First-principles data

Q: What does r2SCAN+U give for the (10-14) rhombohedral LaCuO<sub>3</sub> surface (R-3c, no. 167)?
A: The E<sub>vac</sub> − E<sub>VBM</sub> is 6.02 eV.

Task: estimate the r2SCAN+rVV10 result for the (110) orthorhombic bromine(III) fluoride surface (Cmc2<sub>1</sub>, no. 36).
Answer: E<sub>vac</sub> − E<sub>VBM</sub> 7.81 eV